First-principles data

MS1 gives the titanium tantalum niobium germanide TiTa2Nb3Ge3 (#146) (remark: doubtful: the cell and its end members may not have kept one structure) a ΔH_mix relative to TiNb5Ge3 (R3) and TiTa5Ge3 (R3) of -2.711 meV per atom.